{"formula": "CuPO2", "sg": "I-42d", "case": "keeping the CuBO2 lattice", "xc": "DFT (PBEsol)", "computed VBM–CBM gap [eV]": 0.0}
{"formula": "Sc2HfCu", "sg": "P4/mmm", "case": "uniaxial [001] strain of +0.5%", "xc": "r2SCAN meta-GGA", "density of states within about 0.2 eV of the Fermi energy [states/eV per atom]": 1.019, "average Fermi velocity [10⁵ m/s]": 2.828, "strain-induced change in total energy [meV/atom]": 0.121, "tension-positive uniaxial stress [GPa]": 0.483}
{"formula": "layered LiCrO2", "sg": "R-3m", "xc": "DFT (PBEsol)", "net magnetic moment μ [μB/atom]": 0.8}
{"formula": "brownmillerite Sr2In2O5", "sg": "Ima2", "xc": "HSE06 hybrid DFT", "computed lowest direct band-gap energy E_dir [eV]": 2.319}